First-principles data

| compound | space group | theory | result |
|---|---|---|---|
| Sr8Pd3Ag2 | Cmmm | r2SCAN | permittivity at 633 nm (ε1) -7.4; permittivity at 633 nm (ε2) 9.1 |
| GaGe$_2$Sb | No. 122 | r2SCAN+rVV10 | bulk over shear modulus 1.50; longitudinal sound speed 4.57 km/s; transverse sound speed 2.71 km/s; mean sound speed 3.01 km/s; Debye temperature 303 K; minimum lattice thermal conductivity 0.64 W/(m K) |
| C$_{14}$H$_{12}$CuN$_4$O$_4$ | No. 14 | r2SCAN+rVV10 | bulk modulus 20 GPa |
| Sc$_6$P$_2$N | No. 14 | r2SCAN | absorption of a small sphere in water (400 to 700 nm) 19 μm²/μm³; absorption of a small sphere in water (700 to 1350 nm) 7.9 μm²/μm³ |